Compound, Case, Theory, Remark, Initial-state In 1s binding energy relative to the average for indium in the defect-free film [eV], Initial-state indium 1s core-electron binding energy minus that of the same atom without the defect [eV]
amorphous In-Ga-O with In:Ga = 2:1, "In atom (bonded to 5 O and 1 H; to 6 O without the defect; 2.17 Å from the defect) at an O vacancy holding two H (charge 0; as two H on metals; the missing O was bonded to 3 In and 1 Ga; nearest metals Ga at 1.9 Å, In at 2.2 Å, In at 2.3 Å, In at 2.5 Å and In at 3.4 Å)", r2SCAN, not checked against measurements; a learned potential made the glass; with the core hole its sign may differ, 0.12, -0.10